DFT (r2SCAN) gives MgZr4(PO4)6 (Pc) an atomic volume of 14 Å³/atom.

DFT (r2SCAN) gives MgNi5Sb (P4/mmm) a Fermi-level DOS including spin-orbit effects of 0.62 per eV per atom.

DFT (r2SCAN) predicts that Sc2RuAg (P4/mmm) has an interband imaginary permittivity ε″ at 0.5 eV of 53, an interband imaginary permittivity ε″ at 0.75 eV of 26, an interband imaginary permittivity ε″ at 1 eV of 22, an interband imaginary permittivity ε″ at 1.25 eV of 20, an interband imaginary permittivity ε″ at 1.5 eV of 18 and an interband imaginary permittivity ε″ at 2 eV of 13.

DFT (r2SCAN) predicts that LaCeOs2P2O2 (P4mm) has a N_5d(EF) of La in states/(eV·La atom) of 0.11, a N_4f(EF) of La in states/(eV·La atom) of 0.031, a N_5d(EF) of Ce in states/(eV·Ce atom) of 0.11, a N_4f(EF) of Ce in states/(eV·Ce atom) of 2.68, a N_5d(EF) of Os in states/(eV·Os atom) of 0.47 and a N_3p(EF) of P in states/(eV·P atom) of 0.12.

DFT (r2SCAN) predicts that HfTi3P4 (P3m1) has an unscreened free-carrier plasma energy ħω_p of 2.81 eV, a minimum principal-axis bare plasma energy ħω_p,min of 2.06 eV, a lowest plasmon energy ħω_pl of 19.78 eV, a quasi-static Q_LSPR (−ε1/ε2) at 633 nm of 0.10, a solar energy absorption of an opaque layer of 46 % and a visible light transmittance of a 10 nm film of 29 %.

DFT (r2SCAN) gives SrAuGa2Sn (Imm2) a color coordinate L* of 79, an a* of 4, a color parameter b* of 0.00 and a colour coordinate C* (CIELAB) of 4.

DFT (r2SCAN) gives Pt4AuSe8 (F-43m) a position of the reflectivity dip of 660 nm and a R_min at the reflectivity dip of 39 %.

hybrid DFT (HSE06) predicts that Cs4AuBr2Cl (P2/m) has a calculated Eg of 4.0 eV.

r2SCAN+rVV10 predicts that CaSn2S4 (Pnma) has a formation energy per atom of -1.0 eV/atom.

DFT (r2SCAN) gives CaPdBN (P4/nmm) a shear modulus μ of 65.3 GPa, a Young's modulus (Y) of 168 GPa, a lateral contraction ratio ν of 0.28, a mass per unit volume of 5.28 g/cm³, a bulk modulus under hydrostatic loading of 127 GPa and a universal anisotropy factor AU of 0.34.

hybrid DFT (HSE06) predicts that AgInSnS4 (Imma) has a calculated direct band gap of 1.57 eV, a bandgap calculated with spin–orbit coupling (SOC) of 1.45 eV and a calculated smallest direct gap including spin–orbit coupling (SOC) of 1.57 eV.

DFT (r2SCAN) predicts that Pd3AuSb8 (R-3) has an interband imaginary permittivity ε″ at 0.5 eV of 42, an interband imaginary permittivity ε″ at 0.75 eV of 25, an interband imaginary permittivity ε″ at 1 eV of 30, an interband imaginary permittivity ε″ at 1.25 eV of 49, an interband imaginary permittivity ε″ at 1.5 eV of 41 and an interband imaginary permittivity ε″ at 2 eV of 36.

DFT (r2SCAN) predicts that CaAg3Sn3 (R-3) has a real part of the dielectric function at 633 nm of -9.3 and an imaginary part of the dielectric function at 633 nm of 28.

DFT (r2SCAN) predicts that V5Mn4Ru (P4/mmm) has an interband imaginary permittivity ε″ at 3 eV of 23 and an interband imaginary permittivity ε″ at 5 eV of 10.

DFT (r2SCAN) gives Mg4Pt5In (P4/mmm) a density of states at the Fermi level of 0.24 per eV per atom.

r2SCAN+U+rVV10 shifted to the HSE06 gap predicts that CdFe2I8 (C2/m) has a refractive index along the b axis at 589 nm of 2.61, a refractive index at 589 nm at 28° to the c axis of 2.94 and a n(589 nm) at 31° from the a axis of 3.17.

DFT (r2SCAN) gives the 99Ru Mössbauer parameters of HfRuAl (P-62m) a site-averaged isomer shift δIS (rel. to Ru metal) of -0.01 mm/s.

r2SCAN shifted to the HSE06 gap predicts that K2Se2O5 (P1) has a direct absorption onset at α = 1 μm⁻¹ of 5.17 eV, a calculated absorption onset relative to the band gap of 0.30 eV, a direct absorption onset at α = 10 μm⁻¹ of 5.19 eV, a direct optical absorption coefficient α at λ = 589 nm of 0.00 per μm and an ideal solar cell efficiency for a 0.5 μm thick absorber with direct absorption only of 0.0 %.

DFT (r2SCAN) predicts that SrAu10Ge2 (Fmmm) has a nearest-neighbour Au–Au distance of 2.76 Å, a nearest-neighbour Au–Ge distance of 2.76 Å and a nearest-neighbour Sr–Au distance of 3.17 Å.

DFT (r2SCAN) gives Sn(AsO4)F (Pnma) an average electron effective mass of 0.38 m_e.

DFT (r2SCAN) gives Y2Ni4AsP3 (P-4m2) a mean net atomic charge of Y from Bader analysis of 1.77 e, a mean net atomic charge of Ni from Bader analysis of -0.16 e, a mean net atomic charge of As from Bader analysis of -0.39 e and a mean net atomic charge of P from Bader analysis of -0.84 e.

r2SCAN+rVV10 shifted to the HSE06 gap predicts that C13H17ClN2O (P-1) has a direct absorption onset at α = 1 μm⁻¹ of 4.87 eV, a calculated absorption onset relative to the band gap of 0.01 eV, a direct absorption onset at α = 10 μm⁻¹ of 4.96 eV, a direct optical absorption coefficient α at λ = 589 nm of 0.00 per μm and an ideal solar cell efficiency for a 0.5 μm thick absorber with direct absorption only of 0.0 %.

DFT (r2SCAN) predicts that Cr2MnGeN (Pmm2) has a nearest-neighbour Mn–N distance of 1.98 Å, a nearest-neighbour Cr–N distance of 2.00 Å and a nearest-neighbour Cr–Ge distance of 2.67 Å.

r2SCAN shifted to the HSE06 gap gives tetragonal CsHF2 a refractive index for 589 nm light polarised normal to the c axis of 1.46 and a n (E ∥ c, λ = 589 nm) of 1.45.